Computed values

According to HSEsol, cubic La4O (Pm-3m, no. 221) has an electronic DOS in a window of about ±0.2 eV centered on the Fermi energy of 0.848 states/eV per atom. According to PBEsol, orthorhombic TiMo2VSi4 (Pmm2, no. 25) has an electronic DOS in a window of about ±0.2 eV centered on the Fermi energy of 0.556 states/eV per atom, a Voigt–Reuss–Hill shear modulus of 66.12 GPa, an isotropic Young's modulus in the Voigt–Reuss–Hill (VRH) scheme of 177.5 GPa, a Poisson's ratio (Voigt–Reuss–Hill average) of 0.342, a polycrystalline P-wave velocity of 6.777 km s⁻¹ and a transverse elastic wave velocity in the polycrystal of 3.318 km s⁻¹. According to mBEEF, Sn2S3 (P-3m1) has an electronic DOS in a window of about ±0.2 eV centered on the Fermi energy of 0.345 states/eV per atom. At the r2SCAN level, B11 TiAu shows an electronic DOS in a window of about ±0.2 eV centered on the Fermi energy of 0.492 states/eV per atom, an avg. Fermi velocity vF of 4.229 10⁵ m/s, a ħω_p (directional average) of 4.087 eV, an in-plane Drude plasma frequency of 4.528 eV, a c-axis unscreened plasma energy of 3.016 eV and a directionally averaged resistivity–mean free path product of 13.99 10⁻¹⁶ Ω m². According to LDA+U+SOC, Hf2PdAg (P4/mmm) (remark: doubtful) has an electronic DOS in a window of about ±0.2 eV centered on the Fermi energy of 1.021 states/eV per atom. At the PBEsol level, tetragonal Ti4RhAg (P4/mmm, no. 123) shows an electronic DOS in a window of about ±0.2 eV centered on the Fermi energy of 0.594 states/eV per atom, a Voigt–Reuss–Hill shear modulus of 65.47 GPa, an isotropic Young's modulus in the Voigt–Reuss–Hill (VRH) scheme of 170.8 GPa, a single-crystal elastic constant C11 of 245.4 GPa, a single-crystal elastic constant C12 of 88.24 GPa and a single-crystal elastic constant C13 of 119.5 GPa. According to HSE06, Ti3C2N (P-3m1) has an electronic DOS in a window of about ±0.2 eV centered on the Fermi energy of 0.165 states/eV per atom, a Voigt–Reuss–Hill shear modulus of 227.0 GPa, an isotropic Young's modulus in the Voigt–Reuss–Hill (VRH) scheme of 539.5 GPa, a single-crystal elastic constant C11 of 595.1 GPa, a single-crystal elastic constant C12 of 139.5 GPa and a single-crystal elastic constant C13 of 132.0 GPa. At the HISS+SOC level, TiPdAl (P-62m) shows an electronic DOS in a window of about ±0.2 eV centered on the Fermi energy of 0.425 states/eV per atom. According to MGGAC, tetragonal uranium nitride bromide (UNBr) (P4/nmm, no. 129) (remark: doubtful) has an electronic DOS in a window of about ±0.2 eV centered on the Fermi energy of 0.589 states/eV per atom and a DOS spin polarization near EF of 100 %. At the LDA level, hcp aluminum (+3.6% shear deformation between [1-100] and [0001]) shows an electronic DOS in a window of about ±0.2 eV centered on the Fermi energy of 0.411 states/eV per atom, an avg. Fermi velocity vF of 14.61 10⁵ m/s and a shear stress of 0.661 GPa. According to OFR2, hexagonal Mn2Ge (P63/mmc, no. 194) (under biaxial strain of -1% in the (0001) plane) has an electronic DOS in a window of about ±0.2 eV centered on the Fermi energy of 0.737 states/eV per atom, a DOS spin polarization near EF of -15.85 %, a largest on-site spin moment of 2.606 μB, an energy difference ΔE with respect to the unstrained lattice of 3.971 meV/atom and a mean biaxial stress (tension positive) of -4.673 GPa. According to HSE06, cubic CaYCd2 (Fm-3m, no. 225) has an electronic DOS in a window of about ±0.2 eV centered on the Fermi energy of 0.482 states/eV per atom and an avg. Fermi velocity vF of 7.267 10⁵ m/s.